With DFT (PBEsol), we obtain for sodium incorporated on the hafnium sublattice in monoclinic HfO₂ (defect charge of -3) a Na–O distance (4th to 5th nearest O atoms) of 2.33 Å, a k_stretch(Na–O) for the 4th–5th nearest O of 0.9 eV/Å², a Na–O distance (6th nearest O atom) of 2.36 Å, a bond-stretching force constant k between Na and its 6th closest O atom of 0.6 eV/Å², a Na–O distance (7th nearest O atom) of 2.41 Å and a bond-stretching force constant k between Na and its 7th closest O atom of 0.3 eV/Å². With DFT (PBEsol), we obtain for sodium incorporated on the gallium sublattice in ZnInGaO₄ [#160] (ordered cell, defect charge -2) (remark: its small supercell probably lowers the symmetry) a distance between Na and its 3 nearest O neighbours of 2.13 Å, a Na–O bond-stretching stiffness for each of the 3 O atoms closest to Na of 4.4 eV/Å², a Na–O distance (4th nearest O atom) of 2.17 Å, a bond-stretching force constant k between Na and its 4th closest O atom of 3.3 eV/Å², a Na–O distance (5th nearest O atom) of 2.28 Å and a bond-stretching force constant k between Na and its 5th closest O atom of 1.8 eV/Å².